Simulation summary

Ga2O3 (amorphous), one Ar atom, at one cell's bottleneck, in a ring of 5 Ga and 5 O atoms, centred 1.67 Å from the nearest atom of the undisturbed glass, closest contact Ar to O 2.36 Å, at the transition state
functional: r2SCAN+rVV10
remark: a learned potential made the glass; bonds of the glass change; a lower path may be missing; the top is approximate, as no saddle converged
Bader charge on Ar: -0.04 e
largest single-atom displacement of the glass network: 1.23 angstrom
host strain energy: 2.37 eV
residual strain energy after gas removal: 0.82 eV

MgSiO3 (amorphous), one Ar atom, solute at rest in its lowest-energy site in one amorphous cell, centred 2.69 Å from the nearest atom of the solute-free host, minimum solute–host separation r(Ar–O) = 2.82 Å
functional: r2SCAN+rVV10
remark: a learned potential made the glass
Bader charge on Ar: -0.02 e
largest single-atom displacement of the glass network: 0.14 angstrom
host strain energy: 0.05 eV

an extra Ar atom in amorphous Ru50Ta50, in one cell, at the highest saddle of the easiest endless path, with nearby atoms Ru 2.32, Ta 2.34, Ru 2.39, Ta 2.70 Å away
functional: r²SCAN
remark: a learned potential made the glass
Bader charge on Ar: -0.27 e
approximate V̄_Ar per atom: 25.4 Å^3
Δr_max over all host atoms (found for Ru): 1.53 angstrom

ZrSiO4 (amorphous), one Ar atom, solute at rest in its lowest-energy site in one amorphous cell, centred 2.42 Å from the nearest atom of the solute-free host, minimum solute–host separation r(Ar–O) = 2.65 Å
functional: r2SCAN+rVV10
remark: a learned potential made the glass
Bader charge on Ar: -0.02 e
largest single-atom displacement of the glass network: 0.23 angstrom
host strain energy: 0.17 eV